According to r²SCAN+U shifted to the HSE06 gap, LiFe2P3O10 (P2_1/m, no. 11) has a refractive index n (λ → ∞) of 1.68, a high-frequency relative permittivity of 2.82, a n(589 nm) of 1.69, a long-wavelength Δn of 0.012, a double refraction for 589 nm light of 0.013 and a Vd of 63.
According to r²SCAN+rVV10 shifted to the HSE06 gap, FrNbOBr4 (C2, no. 5) has a refractive index n (λ → ∞) of 2.09, a high-frequency relative permittivity of 4.37, a n(589 nm) of 2.24, a long-wavelength Δn of 0.233, a double refraction for 589 nm light of 0.389 and a Vd of 6.8.
At the r²SCAN+rVV10 shifted to the HSE06 gap level, Ba5Sb4 (Cmce, no. 64) shows a refractive index n (λ → ∞) of 3.09, a high-frequency relative permittivity of 9.57, a n(589 nm) of 4.27, a long-wavelength Δn of 0.039, a double refraction for 589 nm light of 0.551 and a direct-transition absorption onset at α = 1 × 10⁴ cm⁻¹ of 1.20 eV.
At the r²SCAN+rVV10 shifted to the HSE06 gap level, Rb2Cu2ThTe4 (C2/m, no. 12) shows a refractive index n (λ → ∞) of 2.69, a high-frequency relative permittivity of 7.25, a n(589 nm) of 3.14, a long-wavelength Δn of 0.265, a double refraction for 589 nm light of 0.585 and a direct-transition absorption onset at α = 1 × 10⁴ cm⁻¹ of 1.61 eV.
At the r²SCAN+rVV10 shifted to the HSE06 gap level, Rb3PrAc2Se6 (C2/m, no. 12) shows a refractive index n (λ → ∞) of 2.19, a high-frequency relative permittivity of 4.81, a n(589 nm) of 2.32, a long-wavelength Δn of 0.105, a double refraction for 589 nm light of 0.140 and a Vd of 12.
At the r²SCAN+rVV10 shifted to the HSE06 gap level, C4H5CdClN2O3 (P2_1/c, no. 14) shows a refractive index n (λ → ∞) of 1.73, a high-frequency relative permittivity of 2.99, a n(589 nm) of 1.76, a long-wavelength Δn of 0.223, a double refraction for 589 nm light of 0.244 and a Vd of 34.
According to r²SCAN+rVV10 shifted to the HSE06 gap, Ba5As2O2 (Ima2, no. 46) has a refractive index n (λ → ∞) of 2.55, a high-frequency relative permittivity of 6.50, a n(589 nm) of 3.22, a long-wavelength Δn of 0.047, a double refraction for 589 nm light of 0.482 and a direct-transition absorption onset at α = 1 × 10⁴ cm⁻¹ of 1.84 eV.
At the r²SCAN shifted to the HSE06 gap level, ZrFeIrAl (F-43m, no. 216) shows a refractive index n (λ → ∞) of 4.57, a high-frequency relative permittivity of 20.8, a n(589 nm) of 5.88, a direct-transition absorption onset at α = 1 × 10⁴ cm⁻¹ of 1.65 eV, a calculated blueshift of the absorption onset from the bandgap of 0.03 eV and a direct-transition absorption onset at α = 10 × 10⁴ cm⁻¹ of 1.71 eV.
At the r²SCAN+rVV10 shifted to the HSE06 gap level, C22H28Ag2N4O10S2 (P-1, no. 2) shows a refractive index n (λ → ∞) of 1.76, a high-frequency relative permittivity of 3.09, a n(589 nm) of 1.81, a long-wavelength Δn of 0.359, a double refraction for 589 nm light of 0.419 and a Vd of 20.
According to r²SCAN shifted to the HSE06 gap, MgSbAsO6 (P-31c) has a refractive index n (λ → ∞) of 1.85, a high-frequency relative permittivity of 3.41, a n(589 nm) of 1.87, a long-wavelength Δn of 0.085, a double refraction for 589 nm light of 0.088 and a Vd of 51.
At the r²SCAN shifted to the HSE06 gap level, LaAg2InF8 (P2/m) shows a refractive index n (λ → ∞) of 1.60, a high-frequency relative permittivity of 2.58, a n(589 nm) of 1.62, a long-wavelength Δn of 0.008, a double refraction for 589 nm light of 0.008 and a Vd of 58.
At the r²SCAN+rVV10 shifted to the HSE06 gap level, chloroaniline (P2_1/c, no. 14) shows a refractive index n (λ → ∞) of 1.74, a high-frequency relative permittivity of 3.04, a n(589 nm) of 1.78, a long-wavelength Δn of 0.131, a double refraction for 589 nm light of 0.147 and a Vd of 31.
According to r²SCAN+rVV10 shifted to the HSE06 gap, spinel Y2CdS4 (Fd-3m) has a refractive index n (λ → ∞) of 2.33, a high-frequency relative permittivity of 5.45, a n(589 nm) of 2.50, a direct-transition absorption onset at α = 1 × 10⁴ cm⁻¹ of 2.44 eV, a calculated blueshift of the absorption onset from the bandgap of 0.34 eV and a direct-transition absorption onset at α = 10 × 10⁴ cm⁻¹ of 3.84 eV.
At the r²SCAN+U shifted to the HSE06 gap level, Ba2ScMoO6 (P4_2/mnm, no. 136) shows a refractive index n (λ → ∞) of 2.35, a high-frequency relative permittivity of 5.50, a n(589 nm) of 1.66, a direct-transition absorption onset at α = 1 × 10⁴ cm⁻¹ of 1.77 eV, a calculated blueshift of the absorption onset from the bandgap of 0.72 eV and a direct-transition absorption onset at α = 10 × 10⁴ cm⁻¹ of 1.83 eV.
At the r²SCAN+U shifted to the HSE06 gap level, SrNiF4 (I4/mcm) shows a refractive index n (λ → ∞) of 1.50, a high-frequency relative permittivity of 2.26, a n(589 nm) of 1.51, a long-wavelength Δn of 0.013, a double refraction for 589 nm light of 0.013 and a Vd of 72.
At the r²SCAN shifted to the HSE06 gap level, InAsO4 (I41/amd) shows a refractive index n (λ → ∞) of 1.86, a high-frequency relative permittivity of 3.48, a n(589 nm) of 1.90, a long-wavelength Δn of 0.108, a double refraction for 589 nm light of 0.112 and a Vd of 39.
At the r²SCAN+rVV10 shifted to the HSE06 gap level, K2Y2SnS6 (C2/m, no. 12) shows a refractive index n (λ → ∞) of 2.22, a high-frequency relative permittivity of 4.92, a n(589 nm) of 2.37, a long-wavelength Δn of 0.172, a double refraction for 589 nm light of 0.266 and a direct-transition absorption onset at α = 1 × 10⁴ cm⁻¹ of 2.72 eV.
According to r²SCAN shifted to the HSE06 gap, K2AgAcF8 (P-1, no. 2) has a refractive index n (λ → ∞) of 1.57, a high-frequency relative permittivity of 2.47, a n(589 nm) of 1.61, a long-wavelength Δn of 0.210, a double refraction for 589 nm light of 0.253 and a Vd of 16.
According to r²SCAN+rVV10 shifted to the HSE06 gap, perrhenyl fluoride (P2/c, no. 13) has a refractive index n (λ → ∞) of 2.07, a high-frequency relative permittivity of 4.28, a n(589 nm) of 2.14, a long-wavelength Δn of 0.062, a double refraction for 589 nm light of 0.062 and a Vd of 22.
According to r²SCAN+rVV10 shifted to the HSE06 gap, C7H3N4I (P2_1, no. 4) has a refractive index n (λ → ∞) of 1.95, a high-frequency relative permittivity of 3.82, a n(589 nm) of 2.05, a long-wavelength Δn of 0.452, a double refraction for 589 nm light of 0.532 and a Vd of 13.
According to r²SCAN shifted to the HSE06 gap, AuGeP (C2, no. 5) has a refractive index n (λ → ∞) of 4.33, a high-frequency relative permittivity of 18.7, a n(589 nm) of 5.11, a long-wavelength Δn of 1.048, a double refraction for 589 nm light of 1.084 and a direct-transition absorption onset at α = 1 × 10⁴ cm⁻¹ of 1.15 eV.
According to r²SCAN+rVV10 shifted to the HSE06 gap, Sb4Te3Se3 (Cm, no. 8) has a refractive index n (λ → ∞) of 5.46, a high-frequency relative permittivity of 29.9, a n(589 nm) of 5.33, a long-wavelength Δn of 0.572, a double refraction for 589 nm light of 1.640 and a direct-transition absorption onset at α = 1 × 10⁴ cm⁻¹ of 0.59 eV.
According to r²SCAN+rVV10 shifted to the HSE06 gap, C6H4KNO3 (P2_1/c, no. 14) has a refractive index n (λ → ∞) of 1.89, a high-frequency relative permittivity of 3.58, a n(589 nm) of 2.08, a long-wavelength Δn of 0.459, a double refraction for 589 nm light of 0.781 and a direct-transition absorption onset at α = 1 × 10⁴ cm⁻¹ of 2.69 eV.
According to r²SCAN shifted to the HSE06 gap, potassium plumbate (Cmc2_1, no. 36) has a refractive index n (λ → ∞) of 1.88, a high-frequency relative permittivity of 3.53, a n(589 nm) of 1.97, a long-wavelength Δn of 0.087, a double refraction for 589 nm light of 0.115 and a Vd of 9.8.